MoS₂ in the monolayer limit, one impact of a neutral 5 eV F atom, incident along the normal, aimed at a point 0.1 Å from the highest Mo atom, on a line that passes 1.77 Å from S at the top and 1.80 Å from S at the top, slab at 0 K / r2SCAN molecular dynamics (remark: not checked against measurements; one trajectory, not a mean) / relaxed depth of the F that stays (below the host's highest atom, negative above it) -1.8 Å / number of the slab's bonds left broken (between the atoms that remain, after relaxing) 0.00